Simulation summary

## type-I clathrate Sn
HSE06 results
computed least direct gap: 1.31 eV
density: 4.98 g/cm³
experiment: Sn (white, I41/amd): density = 7298 kg/m³ (293 K); Sn (α, Fd-3m): band gap = 0.0 eV (300 K)

## inverse trirutile Cr2WO6 in P42/mnm
r2SCAN+U results
largest atomic moment: 2.40 μB
magnetisation: 0.00 T
lead of parallel spins over the best other order: -10 meV per magnetic atom
experiment: ordered moment = 2.14 μB (for Cr, 4.2 K)

## LaAgTi2O6 in R3, rhombohedral
r2SCANh results
computed least direct gap: 2.97 eV
computed band gap with spin-orbit coupling: 2.83 eV
density: 6.26 g/cm³
energy above competing phases: 40 meV/atom

## (OF2)(SF6) in P-1
BSE on r2SCAN results
linear dichroism of the O K edge: 24.15 Mb
depth of the O K edge's first peak under the conduction band by the Bethe-Salpeter equation: 9.3 eV

## orthorhombic CuGeO3 in Pmma, orthorhombic
r2SCAN+U+rVV10 with independent particles and r2SCAN+U+rVV10's gap results
spread of the onset of absorption between polarisations: 0.04 eV
electronic permittivity by independent particles: 3.92
experiment: electronic permittivity = 3 (along y)

## La2SnTe7 in Cmmm, orthorhombic
phonons alone in PBEsol, at 300 K results
mean free path of electrons at 300 K: 5.3 nm

## LiCu2Sn in P63/mmc, hexagonal, spin-orbit: if heavy
Ziman's formula (on r2SCAN's electron-phonon coupling, with PBEsol's spin-orbit correction) results
rise of the phonon-limited resistivity with temperature at 300 K in r2SCAN, with any correction for spin-orbit coupling: 0.361 % per K

## ZnAl2SnN4 in I-42m, tetragonal
r2SCAN results
static permittivity: 9.5

## CsRb2TaTe4 in Pnma
r2SCAN+rVV10 results
energy of formation: -1.00 eV/atom

## Zr5BC4 in I4/m, tetragonal
r2SCAN results
net moment: 0.00 μB/atom

## In2SiO5 in Pnnm, orthorhombic
HSE06 results
net moment: 0.00 μB/atom

## α-AlO(OH)
r2SCAN results
energy of formation: -2.50 eV/atom
experiment: formation enthalpy = -999.4 kJ/mol (diaspore, 298.15 K)